{"formula": "IrMoRu₅W", "sg": "Amm2", "case": "[100]–[001] shear strain: +1.2%", "xc": "GGA-PBEsol", "density of states within about 0.2 eV of the Fermi level [states/eV per atom]": 0.843, "energy relative to the unstrained cell [meV/atom]": 1.249, "shear stress [GPa]": 2.382}
{"formula": "AgAuLi₂Sn₂", "sg": "P6̄m2", "xc": "GGA-PBE", "density of states within about 0.2 eV of the Fermi level [states/eV per atom]": 0.258}
{"formula": "TiCoSi", "sg": "P-62m", "case": "-3% uniaxial strain along [1-100]", "xc": "PW91", "density of states within about 0.2 eV of the Fermi level [states/eV per atom]": 0.689}
{"formula": "ordered Hf₀.₇₅Zr₀.₂₅N", "sg": "C2/m", "case": "ε = +2% along [001], all other strain components zero", "xc": "GGA-PBEsol", "density of states within about 0.2 eV of the Fermi level [states/eV per atom]": 0.307, "uniaxial stress, positive in tension [GPa]": 9.210}
{"formula": "AuBi₂NiSn₆", "sg": "C2", "case": "(010) in-plane biaxial strain of -2.25%, no out-of-plane cell relaxation", "xc": "GGA-PBE", "density of states within about 0.2 eV of the Fermi level [states/eV per atom]": 0.432}
{"formula": "ordered Si₀.₅Ge₀.₂Sn₀.₃", "sg": "Cm", "case": "+2% (001) biaxial strain", "xc": "LDA", "remark": "doubtful: the k-mesh, or the interpolation on it, may be too coarse", "density of states within about 0.2 eV of the Fermi level [states/eV per atom]": 0.056}
{"formula": "ReSSe", "sg": "P6̄m2", "case": "in the unit cell of WSSe", "xc": "PBE+D3(BJ)", "density of states within about 0.2 eV of the Fermi level [states/eV per atom]": 0.852, "spin polarisation near the Fermi level [%]": 12.59, "largest spin moment on one atom [μB]": 0.322}
{"formula": "CSi₂Sn", "sg": "R3m", "case": "external pressure of 2 GPa", "xc": "LDA", "density of states within about 0.2 eV of the Fermi level [states/eV per atom]": 0.251, "mean Fermi velocity [10⁵ m/s]": 10.27}
{"formula": "GeO₄V", "sg": "Cmmm", "xc": "GGA-PBE", "density of states within about 0.2 eV of the Fermi level [states/eV per atom]": 0.479, "spin polarisation near the Fermi level [%]": 94.18, "largest spin moment on one atom [μB]": 0.789}
{"formula": "Lu (lutetium)", "sg": "P6₃/mmc", "case": "(0001) in-plane biaxial strain of +3%, no out-of-plane cell relaxation", "xc": "r²SCAN", "density of states within about 0.2 eV of the Fermi level [states/eV per atom]": 1.723, "mean Fermi velocity [10⁵ m/s]": 2.900, "energy relative to the unstrained cell [meV/atom]": 16.04, "mean in-plane stress, positive in tension [GPa]": 3.224}
{"formula": "Ge₂IrNi₃Si₂", "sg": "Pm", "case": "(001) in-plane biaxial strain of +3%, no out-of-plane cell relaxation", "xc": "RPBE", "density of states within about 0.2 eV of the Fermi level [states/eV per atom]": 0.313}
{"formula": "GaSnTa₆", "sg": "P6̄m2", "xc": "GGA-PBE", "density of states within about 0.2 eV of the Fermi level [states/eV per atom]": 1.190}